Calculated properties

Task: estimate the PBEsol result for Mg2Cd2TeSe3 (R3m).
Answer: Debye characteristic temperature from elastic data 193.1 K

Q: What does PBEsol give for Mg4SiGe3N8 (P1)?
A: The effective mass of electrons is 0.27 m0.